Computed values

## ZnNi2GeO5 (Cmcm)
r2SCAN+U results
formation energy per atom: -1.59 eV per atom

## tetragonal K4Ag6BaF24 (I4)
r2SCAN meta-GGA results
formation energy per atom: -1.94 eV per atom

## tetragonal Nb4W5Bi (P4/m)
r2SCAN meta-GGA results
formation energy per atom: 0.12 eV per atom

## monoclinic Mn2CoSi3 (P2_1)
r2SCAN meta-GGA results
formation energy per atom: -0.37 eV per atom

## Fe2(P2O7)Cl2 (P-3)
r2SCAN+U results
formation energy per atom: -1.96 eV per atom

## orthorhombic AgNbSiS4 (Amm2)
r2SCAN+rVV10 results
formation energy per atom: -0.74 eV per atom

## SrCrO2 (P4/mmm)
r2SCAN+U results
formation energy per atom: -2.53 eV per atom

## triclinic BiMoSbSe5 (P1)
r2SCAN+rVV10 results
formation energy per atom: -0.44 eV per atom

## CuIrO2 (P63/mmc)
r2SCAN meta-GGA results
formation energy per atom: -0.56 eV per atom

## AgSn2Bi3 (P4/mmm)
r2SCAN+rVV10 results
formation energy per atom: 0.18 eV per atom

## orthorhombic NaSbN2 (Pna2_1)
r2SCAN meta-GGA results
formation energy per atom: 0.07 eV per atom

## orthorhombic Li10Hg2S7 (Fmm2)
HSEsol results
formation energy per atom: -1.16 eV per atom

## monoclinic Cs7(CN)Br6 (Cm)
r2SCAN meta-GGA results
formation energy per atom: -1.70 eV per atom

## tetragonal SrRu2O4 (I4_1/amd)
r2SCAN meta-GGA results
formation energy per atom: -1.53 eV per atom

## orthorhombic diphosphorus pentoxide (C222_1)
r2SCAN meta-GGA results
formation energy per atom: -2.06 eV per atom
experimental value: P2O5 (hexagonal (H form), R3c): formation enthalpy = -2.209 eV/atom (298 K)

## triclinic YScZrO5 (P-1)
r2SCAN meta-GGA results
formation energy per atom: -3.82 eV per atom

## monoclinic CaS3O9 (C2)
HSE06 hybrid DFT results
formation energy per atom: -1.65 eV per atom

## Ni6Ir (C2/c)
r2SCAN meta-GGA results
formation energy per atom: -0.01 eV per atom

## tetragonal CoAlB (I4/mmm)
r2SCAN meta-GGA results
formation energy per atom: -0.07 eV per atom

## tetragonal Lu2BeO4 (I4/mmm)
r2SCAN meta-GGA results
formation energy per atom: -3.23 eV per atom

## CrNb15O13 (P4/nmm)
r2SCAN meta-GGA results
formation energy per atom: -1.98 eV per atom

## orthorhombic TaNb2Se5 (C222_1)
r2SCAN+rVV10 results
formation energy per atom: -1.01 eV per atom

## Ir3V2O10 (P42/mnm)
r2SCAN meta-GGA results
formation energy per atom: -1.60 eV per atom

## orthorhombic Mo2Te3 (Cmcm)
r2SCAN+rVV10 results
formation energy per atom: -0.20 eV per atom

## monoclinic aluminum titanate (C2/c)
r2SCAN meta-GGA results
formation energy per atom: -3.26 eV per atom
experimental value: Al2TiO5 (Cmcm): formation enthalpy = -2625.5 kJ/mol (298 K)

## triclinic BaRuI6 (P-1)
r2SCAN+rVV10 results
formation energy per atom: -0.80 eV per atom

## monoclinic Co3In2P4 (Pm)
r2SCAN+rVV10 results
formation energy per atom: -0.37 eV per atom

## hexagonal PdCu2Sb2 (P6_3/mmc)
r2SCAN+rVV10 results
formation energy per atom: -0.01 eV per atom

## rhombohedral PdSi6 (R-3m)
r2SCAN meta-GGA results
formation energy per atom: -0.10 eV per atom

## hexagonal TiRu2 (P6_3/mmc)
r2SCAN meta-GGA results
formation energy per atom: -0.23 eV per atom

## monoclinic SiAs9 (C2/m)
r2SCAN meta-GGA results
formation energy per atom: -0.01 eV per atom

## tetragonal Zr2Fe2Sn (P4/mbm)
DFT (PBEsol) results
formation energy per atom: -0.29 eV per atom